* ordered Hf₀.₅Zr₀.₅O₂ in Pc, no. 7, (W_Hf + Hᵢ) complex, polar orthorhombic phase, Hf and Zr in alternate (001) planes, charge 0, spin 1/2, about C1 symmetry: HSE06 total net spin on hydrogen atoms -0.01 electrons, total net spin on hafnium atoms 0.01 electrons, total net spin on oxygen atoms 0.18 electrons, total net spin on tungsten atoms 0.80 electrons, total net spin on zirconium atoms 0.03 electrons
* alpha-quartz SiO₂ in P3₂21, no. 154, (S_O + Hᵢ) complex, charge 0, spin 1/2, about C1 symmetry: HSE06 (remark: this charge is never the stable one) total net spin on hydrogen atoms 0.72 electrons, total net spin on oxygen atoms 0.11 electrons, total net spin on sulfur atoms 0.15 electrons, total net spin on silicon atoms 0.02 electrons
* zinc blende InP in F4̄3m, no. 216, point defect Hᵢ, charge 0, spin 1/2, about C3v symmetry: r2SCAN on HSE06 geometries (remark: this charge is never the stable one) total net spin on hydrogen atoms 0.12 electrons, total net spin on indium atoms 0.48 electrons, total net spin on phosphorus atoms 0.40 electrons
* ferroelectric orthorhombic HfO₂, (Y_Hf + Hᵢ) complex, charge -1, spin 1/2, about C1 symmetry: HSE06 (remark: this charge is never the stable one; the electron may be partly the host's own) total net spin on hydrogen atoms 0.47 electrons, total net spin on hafnium atoms 0.09 electrons, total net spin on oxygen atoms 0.45 electrons, total net spin on yttrium atoms 0.00 electrons
* zircon (ZrSiO₄), (P_Si + Hᵢ) complex, charge -1, spin 1/2, about C1 symmetry: HSE06 (remark: this charge is never the stable one) total net spin on hydrogen atoms 0.00 electrons, total net spin on oxygen atoms 0.21 electrons, total net spin on phosphorus atoms 0.01 electrons, total net spin on silicon atoms 0.02 electrons, total net spin on zirconium atoms 0.76 electrons
* MgO in Fm3̄m, no. 225, (Ti_Mg + Hᵢ) complex, charge 0, spin 1/2, about Cs symmetry: HSE06 total net spin on hydrogen atoms 0.01 electrons, total net spin on magnesium atoms 0.01 electrons, total net spin on oxygen atoms 0.08 electrons, total net spin on titanium atoms 0.89 electrons
* rutile TiO2 in P42/mnm, Mg on Ti's site next to interstitial H, charge 0, spin 1/2, about C1 symmetry: PBEsol on HSE06 geometries (remark: this charge is never the stable one) total net spin on hydrogen atoms 0.00 electrons, total net spin on magnesium atoms 0.00 electrons, total net spin on oxygen atoms 1.09 electrons, total net spin on titanium atoms -0.09 electrons